First-principles data

Q: What does r2SCAN meta-GGA give for Y(Zn) in rock-salt zinc oxide [No. 225] (doped with 6.25% yttrium)?
A: The computed largest eigenvalue gap in the neighborhood of the Fermi level is 1.496 eV and the computed HOMO-LUMO gap is 0.000 eV.
In experiments on undoped ZnO (phase not stated), the band gap is 3.4 eV (Zn-excess phosphor).

Task: estimate the r2SCAN meta-GGA result for W(Mo) in cesium scandium molybdate (CsScMo2O8) [No. 164] (1 in every 6 substituted).
Answer: computed largest eigenvalue gap in the neighborhood of the Fermi level 4.185 eV and computed HOMO-LUMO gap 4.185 eV

Task: estimate the RS-DDH result for In(Al)^0 (next to 3 P and 1 Sb) in ordered In0.6Al0.4P0.8Sb0.2 [No. 8] (30-atom simulation cell).
Answer: computed largest eigenvalue gap in the neighborhood of the Fermi level 0.987 eV and computed HOMO-LUMO gap 0.987 eV

Q: What does HSE06 hybrid DFT give for Si(As) in zircon-type scandium arsenate [No. 141] (doped with 16.7% silicon)?
A: The computed largest eigenvalue gap in the neighborhood of the Fermi level is 4.777 eV, the computed HOMO-LUMO gap is 0.973 eV, the net spin magnetization integrated over the cell is 1 μB and the largest local magnetic moment (spin contribution) is 0.215 μB.

Task: estimate the HSE06 hybrid DFT result for SrLa2HfO6 [No. 146].
Answer: computed largest eigenvalue gap in the neighborhood of the Fermi level 5.709 eV and computed HOMO-LUMO gap 5.709 eV

Task: estimate the HSE06 hybrid DFT result for Bi3TaO7 [No. 20].
Answer: computed largest eigenvalue gap in the neighborhood of the Fermi level 3.400 eV and computed HOMO-LUMO gap 3.400 eV

Q: What does HSE06+D3(BJ) give for ZrCl2I2 [No. 13]?
A: The computed largest eigenvalue gap in the neighborhood of the Fermi level is 3.015 eV and the computed HOMO-LUMO gap is 3.015 eV.

Q: What does DFT-LDA give for MgSc2SnO6 [R3]?
A: The computed largest eigenvalue gap in the neighborhood of the Fermi level is 3.805 eV and the computed HOMO-LUMO gap is 3.805 eV.